Calculated properties

We ran DFT-r2SCAN on the (112) facet of TaMnPd6 [P4/mmm] and found that its surface energy is 1.68 J/m².
When Fe4CoSiB2 [I4/mcm] is calculated with DFT-r2SCAN, the bulk modulus is 208 GPa.
We ran DFT-r2SCAN on the (101) facet of Fe5B3 [I4/mcm] and found that its surface energy is 2.80 J/m².
When MgF2 [Pa-3] is calculated with DFT-r2SCAN, the lattice thermal conductivity along a at 300 K by the Boltzmann equation in r2SCAN is 9.76 W/(m K), the lattice thermal conductivity along b at 300 K by the Boltzmann equation in r2SCAN is 9.76 W/(m K), the lattice thermal conductivity along c at 300 K by the Boltzmann equation in r2SCAN is 9.76 W/(m K), the free path beyond which half of the heat is carried at 300 K by the Boltzmann equation in r2SCAN is 8.8 nm, the mean lattice thermal conductivity with one isotope of each element at 300 K by the Boltzmann equation in r2SCAN is 9.86 W/(m K) and the share of the heat-carrying phonons' scattering that is by four-phonon collisions at 300 K by the Boltzmann equation in r2SCAN is 6.3 %. In experiments on MgF2 (P42/mnm), the thermal conductivity is 21 W/(m K) (single crystal, in the basal plane) and the thermal conductivity is 30 W/(m K) (single crystal, along c).
We ran Boltzmann equation in r2SCAN+rVV10 on Te2O5 [P21] and found that its share of the lattice thermal conductivity that is tunnelling between modes at 300 K by the Boltzmann equation in r2SCAN is 2.94 %, its ratio of the best direction's lattice thermal conductivity to the worst's at 300 K by the Boltzmann equation in r2SCAN is 3.18, its lattice thermal conductivity in its worst direction at 300 K by the Boltzmann equation in r2SCAN is 3.08 W/(m K), its mean width of the phonons, as a share of their frequency, at 300 K by the Boltzmann equation in r2SCAN is 1.49 % and its mean lattice thermal conductivity at 300 K by the Boltzmann equation in r2SCAN is 6.97 W/(m K).
We ran HSEsol on MgZn4Te5 [P3m1] and found that its net magnetic moment is 0.00 μB per atom.
We ran DFT-r2SCAN on TiPd2Al3 [P4/mmm] and found that its formation energy is -0.75 eV per atom.
We ran DFT-r2SCAN on the (100) facet of Th2Cu7Al3 [P2/m] and found that its work function is 3.98 eV.
We ran DFT-HSE06 on Cu2InAlSeS3 [P1] and found that its theoretical least direct gap is 1.88 eV.
When Y2Ru3Ge5 [Ibam] is calculated with DFT-r2SCAN, the density is 8.00 g/cm³, the energy above competing phases is -37 meV/atom, the cohesive energy is 5.33 eV/atom and the states at Fermi level is 0.15 per eV per atom.
When wolframite-type MnMoO4 (temperature: 300) is calculated with Boltzmann equation in PET-OMat, on a structure that the potential relaxed and DFT didn't, the mean width of the phonons, as a share of their frequency, at 300 K by the Boltzmann equation in a learned potential is 2.70 %, the share of the lattice thermal conductivity that is tunnelling between modes at 300 K by the Boltzmann equation in a learned potential is 9.00 %, the share of the heat-carrying phonons' scattering that is by four-phonon collisions at 300 K by the Boltzmann equation in a learned potential is 5.0 % and the free path beyond which half of the heat is carried at 300 K by the Boltzmann equation in a learned potential is 10.2 nm.
We ran DFT-r2SCAN on MgAuO2 [Cmmm] and found that its volume is 12.0 Å³ per atom.
We ran DFT-r2SCAN on Zr2CN [R-3m] and found that its formation energy is -1.53 eV per atom.
When HgBiP [P3m1] is calculated with optB86b-vdW, the net magnetic moment is 0.00 μB per atom.
We ran DFT-r2SCAN on Y4Ga2O [I4/mmm] and found that its shear modulus is 52 GPa and its Young's modulus is 127 GPa.
When Mg2SeS [P-4m2] is calculated with r2SCAN+rVV10 (remark: without LO-TO splitting), the highest zone-center phonon frequency is 334 cm⁻¹.